Computed values

revTPSS run on ordered Mg0.75Zn0.25O (#221) (remark: doubtful: it includes the strain energy of another functional's geometry) finished: relative energy vs. the P3m1 polymorph = -108.0 meV per atom
r2SCAN meta-GGA run on 4H-CSi, initial space group P63mc, form 2 finished: relative energy vs. the P3m1 polymorph = -0.12 meV per atom